Calculated properties

| Crystal | Symmetry | Functional | Result |
|---|---|---|---|
| Al$_4$ZrC$_4$ | P$\bar{3}$m1 | r2SCAN meta-GGA | root mean square atomic displacement (Zr, ∥ c, 298 K) 0.055 Å; u$_{rms}$ of Zr perpendicular to c at 298 K 0.053 Å; root mean square atomic displacement (Al, ∥ c, 298 K) 0.061 Å; u$_{rms}$ of Al perpendicular to c at 298 K 0.064 Å; root mean square atomic displacement (C, ∥ c, 298 K) 0.062 Å; u$_{rms}$ of C perpendicular to c at 298 K 0.061 Å |
| Pt$_2$CuS$_4$ | P2/m | r2SCAN meta-GGA | maximum phonon frequency 399 cm⁻¹; phonon band centre 233 cm⁻¹; equivalent Debye temperature for the first phonon frequency moment 446 K; width of the widest forbidden frequency range between phonon bands 35 cm⁻¹; ZPVE 43.2 meV per atom; gravimetric heat capacity at constant volume (298 K) 0.266 J/g·K |